crystal & space group & case & functional & result \\
\hline
Hf3Ge2 & P4/mbm & (101) surface, 4.9 Å film & HSE06 & N(E) within ~0.2 eV of EF 0.504 states/eV per atom \\
ordered Mg0.5Zn0.5Pd & P4/mmm & - & PBEsol & N(E) within ~0.2 eV of EF 0.239 states/eV per atom; Fermi velocity averaged over the Fermi surface 9.986 10⁵ m/s; arithmetic mean of the Voigt and Reuss shear moduli 49.08 GPa; VRH Young's modulus 130.8 GPa; elastic constant C11 197.0 GPa; elastic constant C12 80.45 GPa \\